Calculated properties

With PET-MAD-S 1.6 (machine-learned potential), we obtain for AsB₄NP₂ [Cm] (remark: without LO-TO splitting) a highest zone-center phonon frequency of 1040 cm-1.
With DFT-PBEsol, we obtain for an antimony-for-osmium substitution in Cs₂K₂O₄Os [C2/m] (1 in 4) a net spin moment of the cell of 7 μB and a largest spin moment on one atom of 0.881 μB.
Calculations on a carbon-for-aluminum substitution in sodalite-type tetracalcium trialuminate (1 in 12) with DFT-r2SCAN yield a lattice constant a of 8.682 Å, a mean distance from the doped site to its 4 nearest neighbours of 1.391 Å and a change in volume per atom of -3.790 %.
Calculations on AgMoO₆Sr₂ [C2/m] with DFT-r2SCAN yield a volume of 14 Å³/atom.